Simulation summary

HSE06 run on CoAlCl6 in #5 finished: calculated band gap = 3.39 eV
optB88-vdW run on Zn2CdS3 in #36 finished: calculated band gap = 1.62 eV
HSE06 run on Mg3WPt12 in #123 finished: calculated band gap = 0.00 eV
r2SCAN+D3(BJ)-ATM run on C4H6Se2 in #14 finished: calculated band gap = 1.34 eV